r²SCAN+rVV10//rev-vdW-DF2 gives the reaction Hf(NH)Cl2* → HfNCl2* + H* on Hf/N-terminated HfN(100) (remark: this method puts whole depositions too far uphill) a ΔE_rxn (species adsorbed separately) of -0.06 eV.